DFT results

When an O atom (bonded to H and C, and to Ga of the surface; donating an H bond to O) of intact adsorbed EtOH on amorphous InGaZnO4 with 6.9 OH per nm² (coverage 0.86 per nm²) is calculated with PBEsol ΔSCF on r2SCAN+rVV10 geometries (remark: its lab check passed, but had no case like this; one small patch, and a learned potential made the glass; the surface is metastable, as it has a lower form), the binding energy E_b of the oxygen 1s level with respect to the vacuum level of the surface without adsorbates (calibrated to one measured line) is 537.46 eV and the O 1s binding energy shift relative to the substrate peak is 2.82 eV. We ran r2SCAN ΔSCF on r2SCAN+rVV10 geometries on an O atom (in a molecule with no bond to the surface; bonded to H and C; accepting 2 H bonds from O, donating an H bond to O) of intact adsorbed MeOH on silanol-terminated SiO₂ (α-cristobalite, (101) face) with 4.9 single ≡Si–OH sites per nm² (surface coverage 0.61 nm⁻²) (remark: its lab check passed, but had no case like this) and found that its binding energy E_b of the oxygen 1s level with respect to the vacuum level of the surface without adsorbates (calibrated to one measured line) is 539.13 eV, its O 1s binding energy shift relative to the substrate peak is 1.15 eV, its initial-state contribution to the O 1s core-level shift relative to the substrate peak is 0.68 eV and its final-state contribution to the O 1s core-level shift relative to the substrate peak is 0.47 eV. We ran HSE06 ΔSCF on r2SCAN+rVV10 geometries on a surface O atom (bonded to H and 2 Al, and to Si of the adsorbate; donating 2 H bonds to O; 0.1 Å above the adsorbate-free surface's top heavy atom; one of 2 alike) beside the adsorbed product of the step O-H* + Si2Cl6 → O-Si(SiCl3)Cl2* + HCl (SiCl3 = trichlorosilyl) on hydroxylated α-Al2O3(0001), with 15.3 bridging OH per nm² (coverage 0.73 per nm²) (remark: its lab check passed, but had no case like this; the product may have lower forms) and found that its binding energy E_b of the oxygen 1s level with respect to the vacuum level of the surface without adsorbates (calibrated to one measured line) is 536.31 eV and its O 1s binding energy shift relative to the substrate peak is 2.15 eV. When an O atom (bonded to 3 Rh of the surface) of reacted O3 (split into O (on Rh) and O2 (on Rh)) on bare Rh(111) (coverage 1.01 per nm²) is calculated with PBEsol ΔSCF on r2SCAN+rVV10 geometries (remark: other products may be lower), the binding energy E_b of the oxygen 1s level with respect to the Fermi energy after calibration to one experimental line is 530.18 eV. We ran PBEsol ΔSCF on r2SCAN+rVV10 geometries on an O atom (in CO; bonded to C) of reacted RuCpEt(CO)2 (split into C8H10ORu (on Ru) and CO (on Ru)) on pristine Ru(0001) (surface coverage 0.99 nm⁻²) (remark: its lab check passed, but had no case like this; other products may be lower) and found that its binding energy E_b of the oxygen 1s level with respect to the Fermi energy after calibration to one experimental line is 530.34 eV. When an O atom (bonded to C, and to Mo of the surface) of intact adsorbed W(CO)6 on pristine Mo(110) (surface coverage 0.89 nm⁻²) is calculated with RPBE ΔSCF on r2SCAN+rVV10 geometries (remark: its lab check passed, but had no case like this; partly dissociated, with a bond stretched by over 18%), the binding energy E_b of the oxygen 1s level with respect to the Fermi energy after calibration to one experimental line is 531.02 eV. When an O atom (bonded to 1 Ti at 1.96 Å and 2 Hf at 2.02 to 2.04 Å; 0.1 Å from the defect's centre; 1.9 Å into the monoclinic HfO2(010) from the electrode's outer plane) at an O vacancy (2.0 Å into the monoclinic HfO2(010) from the electrode's outer plane) in a stack of O-enriched TiN(001)/monoclinic HfO₂(010)/TiN(001) heterostructure (O excess of 3.7 nm⁻²) is calculated with r2SCAN ΔSCF (remark: atoms' shifts narrowly missed their lab check; one small model of the interface; includes a wider rearrangement of the stack; atoms move off their sites; the defect has rebonded away from its first site; the oxide's binding energies are probably too high), the binding energy of the oxygen 1s core level from the Fermi energy, calibrated using one experimental line is 530.64 eV. We ran PBEsol ΔSCF on r2SCAN+rVV10 geometries on an O atom (bonded to C and Si) of intact adsorbed SiPh(OMe)3 on hydroxylated (-111) surface of monoclinic HfO₂ with 2.3 terminal and 2.3 bridging OH groups per nm² (surface coverage 0.76 nm⁻²) (remark: its lab check passed, but had no case like this) and found that its binding energy E_b of the oxygen 1s level with respect to the vacuum level of the surface without adsorbates (calibrated to one measured line) is 536.60 eV and its O 1s binding energy shift relative to the substrate peak is 1.26 eV. When an O atom (bonded to 3 Ta at 1.98 to 2.18 Å; 4.8 Å into the amorphous Ta2O5 from the electrode's outer plane) in a stack of amorphous Ta₂O₅ sandwiched between TiN(001) electrodes with 5.2 additional O atoms/nm² is calculated with LAK ΔSCF on r2SCAN geometries (remark: atoms' shifts narrowly missed their lab check; one small model of the interface; the oxide's binding energies are probably too high), the binding energy of the oxygen 1s core level from the Fermi energy, calibrated using one experimental line is 530.60 eV. We ran RPBE ΔSCF on r2SCAN+rVV10 geometries on an O atom (bonded to 2 Si of the surface) of adsorbed atomic O on clean Si-Co-Si trilayer-terminated CoSi₂(111) (surface coverage 0.91 nm⁻²) (remark: its lab check passed, but had no case like this; a bond of the surface opens) and found that its binding energy E_b of the oxygen 1s level with respect to the Fermi energy after calibration to one experimental line is 530.28 eV. We ran r2SCAN ΔSCF on r2SCAN+rVV10 geometries on a surface O atom (bonded to 3 Zn, and to Ga of the adsorbate; level with the adsorbate-free surface's top heavy atom) beside the adsorbed product of the step O-H* + GaEt3 → O-GaEt2* + C2H6 on hydroxylated wurtzite ZnO(0001) (5.6 bridging OH/nm²) (surface coverage 0.92 nm⁻²) (remark: its lab check passed, but had no case like this; the slab has an unscreened polarization field; the slab's own field lowers the top's lines by roughly 0.2 eV against the substrate's; the product may have lower forms) and found that its binding energy E_b of the oxygen 1s level with respect to the vacuum level of the surface without adsorbates (calibrated to one measured line) is 532.54 eV, its O 1s binding energy shift relative to the substrate peak is -0.73 eV and its initial-state contribution to the O 1s core-level shift relative to the substrate peak is -0.75 eV. We ran PBEsol ΔSCF on r2SCAN+rVV10 geometries on an O atom (in CH3O2S; bonded to S, and to 2 Co of the surface) of reacted MeSO3H (split into CH3O2S (on Co) and OH (on Co)) on pristine Co(0001) (surface coverage 1.19 nm⁻²) (remark: its lab check passed, but had no case like this; other products may be lower) and found that its binding energy E_b of the oxygen 1s level with respect to the Fermi energy after calibration to one experimental line is 531.18 eV. When the mean line of the regular O atoms inside the amorphous HfO2 in a stack of amorphous In₂O₃ capped with amorphous HfO₂ is calculated with r2SCAN ΔSCF on HSE06 geometries (remark: one small model of the interface; includes this model's interface dipole), the O 1s BE vs. amorphous In₂O₃ VBM (calibrated to one measured line) is 528.35 eV. We ran HSE06 ΔSCF on r2SCAN+rVV10 geometries on a surface O atom (bonded to 3 Zr, and to C of the adsorbate; 0.9 Å below the adsorbate-free surface's top heavy atom) beside intact adsorbed HCOOH on hydroxylated m-ZrO₂(-111) slab with 4.5 bridge-bonded OH per nm² of surface (surface coverage 0.75 nm⁻²) (remark: its lab check passed, but had no case like this; at best metastable, as a reacted form is lower; a bond of the surface opens) and found that its binding energy E_b of the oxygen 1s level with respect to the vacuum level of the surface without adsorbates (calibrated to one measured line) is 536.26 eV and its O 1s binding energy shift relative to the substrate peak is 1.62 eV. When a surface O atom (bonded to Ir, and to C of the adsorbate; 0.8 Å above the adsorbate-free surface's top heavy atom) beside intact adsorbed aniline on p(2×2)-O/Ir(111) (0.25 ML, fcc hollow) (surface coverage 0.98 nm⁻²) is calculated with PBEsol ΔSCF on r2SCAN+rVV10 geometries (remark: its lab check passed, but had no case like this; a bond of the surface opens), the binding energy E_b of the oxygen 1s level with respect to the Fermi energy after calibration to one experimental line is 529.93 eV. When a surface O atom (bonded to 2 W; 1.8 Å below the surface's top heavy atom; one of 8 alike) of pristine (001) facet of m-WO₃ is calculated with PBEsol ΔSCF on r2SCAN+rVV10 geometries (remark: its lab check passed, but had no case like this), the E_B(O 1s) (E_vac = 0, calibrated to one experimental line) is 537.11 eV and the O 1s binding energy shift relative to the substrate peak is 0.13 eV. We ran r2SCAN ΔSCF on r2SCAN+rVV10 geometries on a surface O atom (bonded to 2 Y, and to Hf of the adsorbate; 0.3 Å above the adsorbate-free surface's top heavy atom) beside the adsorbed product of the step O-H* + HfCl4 → O-HfCl3* + HCl on hydroxylated cubic bixbyite Y₂O₃(111) (3.1 bridging OH/nm²) (surface coverage 0.52 nm⁻²) (remark: its lab check passed, but had no case like this; the product may have lower forms) and found that its binding energy E_b of the oxygen 1s level with respect to the vacuum level of the surface without adsorbates (calibrated to one measured line) is 533.17 eV, its O 1s binding energy shift relative to the substrate peak is 0.28 eV, its initial-state contribution to the O 1s core-level shift relative to the substrate peak is 0.22 eV and its final-state contribution to the O 1s core-level shift relative to the substrate peak is 0.06 eV. We ran PBEsol ΔSCF on HSE06 geometries on the mean line of the regular O atoms inside the β-Ga2O3 in a stack of a-SiO₂/β-Ga₂O₃(010) (remark: one small model of the interface) and found that its core-level O 1s binding energy (from the valence band maximum of β-Ga2O3, calibrated to one measured line) is 529.07 eV. We ran PBEsol ΔSCF on r2SCAN+rVV10 geometries on an O atom (bonded to H and C, and to Mg of the surface) of intact adsorbed HCOOH on bare MgO(100) (coverage 0.71 per nm²) (remark: at best metastable, as a reacted form is lower) and found that its binding energy E_b of the oxygen 1s level with respect to the vacuum level of the surface without adsorbates (calibrated to one measured line) is 537.23 eV and its O 1s binding energy shift relative to the substrate peak is 3.19 eV. When a surface O atom (bonded to H and Si, and to Hf of the adsorbate; donating an H bond to O; level with the adsorbate-free surface's top heavy atom; one of 3 alike) beside intact adsorbed Hf(OMe)4 on 4H-SiC(0001), with one OH on each top Si atom (coverage 1.02 per nm²) is calculated with HSE06 ΔSCF on r2SCAN+rVV10 geometries (remark: its lab check passed, but had no case like this; an idealized termination), the binding energy E_b of the oxygen 1s level with respect to the vacuum level of the surface without adsorbates (calibrated to one measured line) is 537.29 eV. We ran PBEsol ΔSCF on r2SCAN+rVV10 geometries on an O atom (in C3H9AlNO; bonded to C and Al; accepting 2 H bonds from N) of the adsorbed product of the step N-AlMe(OiPr)* + NH3 → N-Al(NH2)(OiPr)* + CH4 (earlier: AlMe2(OiPr) monomer binds at N-H and loses Me as CH4) on β-Si₃N₄ (0001) with surface densities of 6.0 nm⁻² for NH₂ and 6.0 nm⁻² for NH (surface coverage 0.67 nm⁻²) (remark: its lab check passed, but had no case like this; the product may have lower forms) and found that its binding energy E_b of the oxygen 1s level with respect to the vacuum level of the surface without adsorbates (calibrated to one measured line) is 534.98 eV.